{"formula": "bare (010) surface of NiSi (space group Pnma, b < a and b < c)", "case": "Cl atom (bonded to Zr) of intact adsorbed ZrCl4, coverage 0.89 per nm²", "xc": "r²SCAN ΔSCF on r²SCAN+rVV10 geometries", "remark": "not checked against measurements; the thin slab distorts; the surface is metastable, as it has a lower form; a bond of the surface opens", "ΔE_B(Cl 2p3/2) relative to Zr-bonded Cl in ZrCl4 gas with the surface's pre-adsorption work function added [eV]": -3.09, "Cl 2p3/2 XPS shift due to initial-state effects, relative to Zr-bound Cl in ZrCl4 vapor, after adding the work function of the surface without adsorbate [eV]": -0.83, "Cl 2p3/2 final-state shift (screening part only) vs. Zr-bonded Cl in ZrCl4(g), after adding the adsorbate-free surface work function [eV]": -2.26}
{"formula": "HfO2(-111) (monoclinic, hydroxylated, 2.3 terminal OH nm⁻² + 2.3 bridging OH nm⁻²)", "case": "Cl atom (bonded to Hf of the surface; accepting an H bond from O) of reacted SiCl4 (split into Cl3Si (on Hf and O) and Cl (on Hf)), coverage 0.76 per nm²", "xc": "r²SCAN ΔSCF on r²SCAN+rVV10 geometries", "remark": "not checked against measurements; other products may be lower", "Cl 2p3/2 binding energy shift relative to Cl bonded to Si in gas-phase SiCl4 [eV]": -3.98, "Cl 2p3/2 initial-state shift vs. Si-bound Cl in SiCl4(g) [eV]": -2.49, "Cl 2p3/2 core-level shift minus its initial-state part, relative to Cl bonded to Si in gas-phase SiCl4 [eV]": -1.49}
{"formula": "Ru(0001) slab with an ordered (2×2) overlayer of O adatoms in threefold hcp positions (¼ monolayer)", "case": "Cl atom (bonded to 3 Ru of the surface; one of 2 alike) of reacted SiCl4 (split into Cl2Si (on O and Ru) and 2 × Cl (on Ru)), coverage 0.99 per nm²", "xc": "RPBE ΔSCF on r²SCAN+rVV10 geometries", "remark": "not checked against measurements; other products may be lower", "ΔE_B(Cl 2p3/2) relative to Si-bonded Cl in SiCl4 gas with the surface's pre-adsorption work function added [eV]": -3.06}
{"formula": "0.25 ML O(fcc)/Ir(111)-(2×2)", "case": "Cl atom (bonded to Si, and to Ir of the surface; one of 2 alike) of intact adsorbed SiHCl3, coverage 0.98 per nm²", "xc": "PBEsol ΔSCF on r²SCAN+rVV10 geometries", "remark": "not checked against measurements; partly dissociated, with a bond stretched by over 18%; at best metastable, as a reacted form is lower", "ΔE_B(Cl 2p3/2) relative to Si-bonded Cl in SiHCl3 gas with the surface's pre-adsorption work function added [eV]": -2.70}
{"formula": "β-Si3N4 (0001) surface without adsorbates", "case": "Cl atom (bonded to Si, and to Si of the surface; Cl-Si 2.20 Å, Cl-surface Si 2.26 Å; one of 2 alike) of intact adsorbed SiCl4, coverage 0.67 per nm²", "xc": "HSE06 ΔSCF on r²SCAN+rVV10 geometries", "remark": "not checked against measurements; the surface is metastable, as it has a lower form; at best metastable, as a reacted form is lower", "Cl 2p3/2 binding energy shift relative to Cl bonded to Si in gas-phase SiCl4 [eV]": -0.10}
{"formula": "clean Mo(110) surface", "case": "Cl atom (bonded to 3 Mo of the surface; one of 2 alike) of reacted SOCl2 (split into S (on Mo), O (on Mo) and 2 × Cl (on Mo)), coverage 0.89 per nm²", "xc": "PBEsol ΔSCF on r²SCAN+rVV10 geometries", "remark": "not checked against measurements; other products may be lower", "ΔE_B(Cl 2p3/2) relative to S-bonded Cl in SOCl2 gas with the surface's pre-adsorption work function added [eV]": -2.27}
{"formula": "clean Cu(111) surface", "case": "Cl atom (bonded to Si, and to Cu of the surface) of intact adsorbed SiMe3Cl, coverage 1.14 per nm²", "xc": "PBEsol ΔSCF on r²SCAN+rVV10 geometries", "remark": "not checked against measurements; the hole is probably overscreened in this small cell", "core-level Cl 2p3/2 binding-energy shift (relative to Cl bonded to Si in gaseous SiMe3Cl, after adding the adsorbate-free surface's work function) [eV]": -0.82}
{"formula": "CH3-functionalized a-SiO2 with 4.1 Si-CH3 sites per nm²", "case": "Cl atom (bonded to Si of the surface) of reacted HfCl4 (split into Cl3Hf (on O) and Cl (on Si)), coverage 0.69 per nm²", "xc": "PBEsol ΔSCF on r²SCAN+rVV10 geometries", "remark": "not checked against measurements; one small patch, and a learned potential made the glass; other products may be lower", "Cl 2p3/2 binding energy shift relative to Cl bonded to Hf in gas-phase HfCl4 [eV]": -1.49}